{"formula": "clean (110) surface of GaAs", "case": "surface Ga atom (bonded to 3 As, and to N of the adsorbate; 0.2 Å below the adsorbate-free surface's top heavy atom) beside intact adsorbed SiH(NMe2)3, surface coverage 0.74 nm⁻²", "xc": "r²SCAN+rVV10", "smallest bonded Ga–As distance [Å]": 2.44, "longest Ga–As bond [Å]": 2.53, "distance from surface Ga to the bonded N atom of the adsorbate [Å]": 2.14}